PBEsol predicts that BaF₃Li (Pm-3m, #221) (uniaxial [001] strain of +2%) (remark: without LO-TO splitting) has a maximum zone-center phonon frequency (no LO-TO splitting) of 408 cm⁻¹.